Simulation summary

With r2SCAN, we obtain for Ge substituting for Si in Sc3MnAl3Si2 (P31m) (1 in 6) (remark: not the ground state; doubtful: the cells may differ in a second way, such as a distortion that only some of them made, so their differences needn't come from the stated change) an average DOS within approximately ±0.4 eV of the Fermi level of 0.423 states/eV per atom, a DOS spin polarization near EF of -28.45 % and a largest local spin magnetic moment μ_spin of 2.527 Bohr magnetons.
Calculations on the Zn_{Si} defect in Hf₂Si (dihafnium silicide) (I4/mcm, tetragonal) (1 out of 8) with r2SCAN yield an average DOS within approximately ±0.4 eV of the Fermi level of 0.545 states/eV per atom.
With r2SCAN, we obtain for TaNb₃Ni₄Pt₄ (Pmm2, orthorhombic) an average DOS within approximately ±0.4 eV of the Fermi level of 0.631 states/eV per atom.
With r2SCAN+D3(BJ), we obtain for Te substituting for As in In3AlN3As (Pm) (1 in 4) (remark: doubtful: the cells may differ in a second way, such as a distortion that only some of them made, so their differences needn't come from the stated change) an average DOS within approximately ±0.4 eV of the Fermi level of 0.150 states/eV per atom.
With r2SCAN, we obtain for a neutral Zn vacancy in YPdZnGe2 (I-4m2) (25-atom cell) an average DOS within approximately ±0.4 eV of the Fermi level of 0.261 states/eV per atom.
Calculations on the neutral Nᵢ defect in Mg₆Pd₅Sn (C2/m, monoclinic) (24-site supercell) with OFR2 yield an average DOS within approximately ±0.4 eV of the Fermi level of 0.320 states/eV per atom.
Calculations on Ca₃Pd₄Al₄ (I4̄2m, tetragonal) with r2SCAN+D3(BJ) yield an average DOS within approximately ±0.4 eV of the Fermi level of 0.453 states/eV per atom.
With mBEEF, we obtain for the Ir_{Al} defect in B2 iron monoaluminide (1 out of 16) (remark: doubtful: the cells may be in different spin or electronic states, so their differences needn't come from the stated change) an average DOS within approximately ±0.4 eV of the Fermi level of 0.829 states/eV per atom, a DOS spin polarization near EF of -54.77 %, a net μ_spin per cell of 12.58 Bohr magnetons and a largest local spin magnetic moment μ_spin of 1.706 Bohr magnetons.
Calculations on the Mn_{Cu} defect in LTO lanthanum copper oxide (1 out of 4) with LDA yield an average DOS within approximately ±0.4 eV of the Fermi level of 0.126 states/eV per atom, a DOS spin polarization near EF of 20.85 %, a net μ_spin per cell of 4.238 Bohr magnetons and a largest local spin magnetic moment μ_spin of 3.814 Bohr magnetons.
With PBEsol, we obtain for NiCu₂Ru₆ (Immm, orthorhombic) an average DOS within approximately ±0.4 eV of the Fermi level of 0.858 states/eV per atom and a mixing enthalpy with respect to I4/mmm NiCu₈ and I4/mmm NiRu₈ of 55.67 meV/atom.
With r2SCAN, we obtain for the Fe_{Mn} defect (8-fold site) in Ti₂WMn₃ (P4/mmm, tetragonal) (dopant: Fe, 16.7%) (remark: doubtful: the average over energy may be far from the value at the Fermi level itself, and can even change the other way) an average DOS within approximately ±0.4 eV of the Fermi level of 0.540 states/eV per atom.
With mBEEF, we obtain for C38-type manganese aluminum germanide an average DOS within approximately ±0.4 eV of the Fermi level of 0.365 states/eV per atom, a DOS spin polarization near EF of 13.56 % and a largest local spin magnetic moment μ_spin of 2.272 Bohr magnetons. Measurements on it find an ordered moment of 1.7 μB (Cu2Sb type, for Mn, M(I) site).